First-principles data

rev-vdW-DF2 gives Si2H6 adsorbed on Si-terminated tetragonal MoSi2(112) precovered with 2.4 (CH3)3CN per nm² (1.65 nm² cell) a longest Si-H bond length in the adsorbate of 1.50 Å and a length of the Si–Si bond in the adsorbed state of 2.35 Å.
rev-vdW-DF2 predicts that adsorbed SiH4 on Me-amd-precovered (2.4 nm⁻²) Ru(10-15) (1.69 nm² cell, Me-amd: N,N'-dimethylacetamidinate) (remark: an adsorbed state may be short-lived; only a state on top of the layer, and a chemisorbed one may have been missed; it may split as it lands) has a longest Si-H bond length in the adsorbate of 1.50 Å.
rev-vdW-DF2 gives SiH4/IrSi(011) (b < a < c setting, Si-terminated) with 7.6 Si/nm² preadsorbed (1.57 nm² cell) a longest Si-H bond length in the adsorbate of 1.50 Å.
rev-vdW-DF2 gives the SiH2OC(CF3)(CHC(CF3)(O)) adsorbate on Ir(100) a longest Si-H bond length in the adsorbate of 1.50 Å and a longest C-F bond length in the adsorbate of 1.36 Å.
rev-vdW-DF2 predicts that SiH3N(CH3)2 adsorbed on the Si-terminated NiSi2(111) surface pre-covered by 15.6 Ni nm⁻² (1.15 nm² cell) has a longest Si-H bond length in the adsorbate of 1.77 Å.